Calculated properties

formula & system & theory & remark & polarization estimated from nominal ionic charges [μC/cm2] \\
\hline
defective BaTiO3 in the perovskite structure with 1 O vacancy and 1 Ti-site Ca per 8 f.u. & lowest arrangement found, stress-free, space group P1, pseudocubic axes a ≤ b ≤ c & PBEsol & not checked against measurements; functionals give different space groups; the cell is polar, so this may be a frozen ferroelectric's response; includes local shifts around the defects & 21.6 \\